First-principles data

LiCa$_2$Ga (Fm$\bar{3}$m, no. 225)
functional: r²SCAN
resistivity ρ at 300 K: 75 uOhm cm

hafnium diantimonide (I4/mcm, no. 140)
functional: GGA-PBEsol
resistivity ρ at 300 K: 59 uOhm cm

YRhH (P4/mmm, no. 123)
functional: r²SCAN
resistivity ρ at 300 K: 9 uOhm cm

Th$_2$Au (I4/mcm, no. 140)
functional: r²SCAN
resistivity ρ at 300 K: 63 uOhm cm

LiMg$_2$Ga (Fm$\bar{3}$m, no. 225)
functional: GGA-PBEsol
resistivity ρ at 300 K: 25 uOhm cm

Mg3PdPt2 (P4/mmm)
functional: GGA-PBEsol
resistivity ρ at 300 K: 3 uOhm cm

RhIrAl$_2$ (P4/mmm, no. 123)
functional: GGA-PBEsol
resistivity ρ at 300 K: 5 uOhm cm

Th$_2$Be$_2$AlSi (Imm2, no. 44)
functional: GGA-PBEsol
resistivity ρ at 300 K: 44 uOhm cm

ScCo$_2$Si$_2$ (I4/mmm, no. 139)
functional: GGA-PBEsol
resistivity ρ at 300 K: 16 uOhm cm

LuIn$_2$ (P6/mmm, no. 191)
functional: GGA-PBEsol
resistivity ρ at 300 K: 25 uOhm cm

Rh3PtP2 (P-4m2)
functional: r²SCAN
resistivity ρ at 300 K: 5 uOhm cm

SrCu2Sn2 (C2/m)
functional: r²SCAN
resistivity ρ at 300 K: 19 uOhm cm

Nb$_2$CP MAX phase
functional: r²SCAN
resistivity ρ at 300 K: 18 uOhm cm

NaOs2Si2 (I4/mmm)
functional: GGA-PBEsol
resistivity ρ at 300 K: 19 uOhm cm

RbPtAs (P2$_1$3, no. 198)
functional: r²SCAN
resistivity ρ at 300 K: 46 uOhm cm

TiWB$_2$ (Amm2, no. 38)
functional: GGA-PBEsol
resistivity ρ at 300 K: 11 uOhm cm